First-principles data

amorphous Al2O3 with 7.2 OH per nm², carrying the product of Mo(cht)(CO)3 → Mo(cht)(CO)2* + CO, reaction Mo(cht)(CO)2* + H2 → Mo(cht)(CO)(H2)* + CO, A = 1.11 nm², P = 10 Pa by transition-state theory on r2SCAN+rVV10 (remark: not checked against measurements; one patch of a glass that a learned potential made; the ligand could probably leave far faster unaided; the slab has a lower form) => log10(r_net / s⁻¹) per site at 150 °C, competing reactions neglected -16.3, log10(r_net / s⁻¹) per site at 250 °C, competing reactions neglected -12.2, log10(r_net / s⁻¹) per site at 350 °C, competing reactions neglected -9.4, log10(r_net / s⁻¹) per site at 450 °C, competing reactions neglected -7.3